According to r2SCAN, HfMn<sub>2</sub>Nb (P4/mmm) has a formation energy of -0.01 eV/atom.
According to PET-OMat-S (machine-learned potential), CoGaMn<sub>2</sub> (F-43m) has a formation energy of -0.15 eV/atom.
According to OFR2, Cs2Cd2PSb (P4mm) (remark: doubtful: it includes the strain energy of another functional's geometry) has a formation energy of -0.42 eV/atom.
According to r2SCAN+rVV10, S<sub>4</sub>SnZr (C2/m) (remark: doubtful: it includes the strain energy of another functional's geometry) has a formation energy of -1.16 eV/atom.
At the WC level, CrFePt6 (P4/mmm) (m/n superlattice, m = 1, n = 1) (remark: doubtful: it includes the strain energy of another functional's geometry) shows a formation energy of -0.22 eV/atom.
At the WC level, NbNi<sub>2</sub> (Immm) (remark: doubtful: it includes the strain energy of another functional's geometry) shows a formation energy of -0.27 eV/atom.
At the HSE06 level, Fe<sub>4</sub>GeSiTi<sub>2</sub> (P4/mmm) (1:1 superlattice) shows a formation energy of -0.20 eV/atom.
According to PET-OMat-S (machine-learned potential), La<sub>2</sub>N<sub>4</sub>VW (P4/mmm) (1:1 superlattice) has a formation energy of -1.15 eV/atom.
According to optPBE-vdW, CrV<sub>5</sub> (Cmmm) (remark: doubtful: it includes the strain energy of another functional's geometry) has a formation energy of -0.02 eV/atom.
At the PBEsol level, HfIr<sub>2</sub>Ti<sub>2</sub>Zr (Pmma) (2:2 superlattice) shows a formation energy of -0.78 eV/atom.
At the PBEsol level, CaIrO3-type magnesium metagermanate shows a formation energy of -2.15 eV/atom. As measured, MgGeO3 (phase not stated) has a formation enthalpy of -1208.3 kJ/mol (298 K).
At the SCAN level, Nb<sub>5</sub>Pd<sub>2</sub>V<sub>5</sub> (Pmmm) (1:1 superlattice) (remark: doubtful: it includes the strain energy of another functional's geometry) shows a formation energy of -0.02 eV/atom.